First-principles data

[rVV10+SOC] ordered Ga₀.₇₅Al₀.₂₅P₀.₅Sb₀.₅ (space group Cmm2, no. 35), uniaxial strain ∥ [001]: +1.5%: energy relative to the unstrained cell = 1.224 meV/atom, uniaxial stress, positive in tension = 1.037 GPa
[PBEsol] Zn₂ScIn₃O₈ (space group R-3m, no. 166): electron effective mass = 0.23 electron masses
[r²SCAN] BaZrN₂O₈ (space group P-3m1, no. 164): electron effective mass = 0.82 electron masses
[PET-OMat-S (machine-learned potential)] ordered MgS₀.₆Se₀.₄ (space group I-4m2, no. 119): formation energy = -1.3 eV per atom
[HSE06] FePS (space group P2₁/c, no. 14): volume = 13 Å³ per atom
[r²SCAN] RaMgPH (space group P3m1, no. 156), -1% equibiaxial strain in (0001): energy relative to the unstrained cell = 1.643 meV/atom, mean in-plane stress, positive in tension = -1.167 GPa
[mBEEF] Cd₃Ga₃Sb₃SeS₂ (space group Cm, no. 8) (remark: doubtful: it includes the strain energy of another functional's geometry): formation energy = -0.5 eV per atom
[PET-OMAD-S (machine-learned potential)] CaRuZn₂ (space group P4/mmm, no. 123): shear modulus (Hill average) = 48.25 GPa, Young's modulus (Hill average) = 122.8 GPa, elastic constant C11 = 135.6 GPa, elastic constant C12 = 89.67 GPa, elastic constant C13 = 61.32 GPa, elastic constant C33 = 122.5 GPa
[PBEsol] Ce3GaO (space group Pm-3m): lattice constant a = 4.733 Å, density = 7.927 g/cm³, mean distance to the nearest neighbour = 2.562 Å, mean distance from O to its 6 nearest neighbours = 2.366 Å
[PBEsol] Zr₂AgCu (space group P4mm, no. 99), cell parameters taken from Ti₂AgCu: resistivity times mean free path, ρλ (in the basal plane) = 9.293 10⁻¹⁶ Ω m², resistivity times mean free path, ρλ (along c) = 11.26 10⁻¹⁶ Ω m²
[HSE06] SbBP₂ (space group P3m1, no. 156): density of states within about 0.2 eV of the Fermi level = 0.284 states/eV per atom
[PBEsol] CdSn2Se2Te (space group P3m1), -3% biaxial strain in the (0001) plane: volume = 26 Å³ per atom
[MACE-MPA-0 (machine-learned potential)] CaSiP₂O₈ (space group C2/m, no. 12): shear modulus (Hill average) = 64.96 GPa, Young's modulus (Hill average) = 155.4 GPa, Poisson's ratio (Hill average) = 0.196, longitudinal speed of sound in a polycrystal = 7.424 km/s, transverse speed of sound in a polycrystal = 4.565 km/s, elastic Debye temperature = 665.3 K
[vdW-DF3-opt2] ZrTiAg2Si4 (space group P4mm): density of states within about 0.2 eV of the Fermi level = 0.413 states/eV per atom
[HSE12s] ordered CdSi₀.₅Ge₀.₅P₀.₅Sb₀.₅As (space group P1, no. 1) (remark: doubtful: it includes the strain energy of another functional's geometry): energy of mixing from Cd2Si2PSbAs2 and Cd2Ge2PSbAs2 in the C2 structure = -0.443 meV/atom
[PBE0] SnBi₄S₇ (space group P-3m1, no. 164), uniaxial strain ∥ [11-20]: -1.2%: calculated smallest direct gap = 1.687 eV
[TASK] gallium orthoarsenate (space group I-4, no. 82): electron effective mass = 0.62 electron masses
[PBEsol] Ti₃Ir₂NiAl₃ (space group P-62m, no. 189): formation energy = -0.8 eV per atom
[HSE06] Cu2TiP2 (space group P-3m1) (remark: doubtful: it includes the strain energy of another functional's geometry): formation energy = -0.6 eV per atom
[HSE06] CoAlGe (space group P4/nmm, no. 129), under biaxial strain of +2% in the (110) plane, other dimensions fixed: density of states within about 0.2 eV of the Fermi level = 0.261 states/eV per atom, spin polarisation near the Fermi level = -1.34 %, largest spin moment on one atom = 0.998 μB, energy relative to the unstrained cell = 10.59 meV/atom, mean in-plane stress, positive in tension = 5.824 GPa
[PET-OMAD-S (machine-learned potential)] nickel trialuminide (space group C2/m, no. 12), under uniaxial strain of +2% in the [100] direction, other dimensions fixed: lowest optical phonon at the zone centre (negative if imaginary) = 87.30 cm⁻¹
[vdW-DF2] BaNi3Ag2 (space group P6/mmm): calculated band gap = 0.0 eV
[r2SCAN+D3(BJ)] HfTa₂Pt₂S₁₀ (space group C2/m, no. 12): shortest distance from Pt to its first shell of neighbours = 2.372 Å, longest distance from Pt to its first shell of neighbours = 2.413 Å
[PBEsol] Hg₇S₂Se₃Te₂ (space group R3m, no. 160): shear modulus (Hill average) = 13.77 GPa, Young's modulus (Hill average) = 37.80 GPa, elastic constant C11 = 72.37 GPa, elastic constant C12 = 39.15 GPa, elastic constant C13 = 35.28 GPa, elastic constant C33 = 80.84 GPa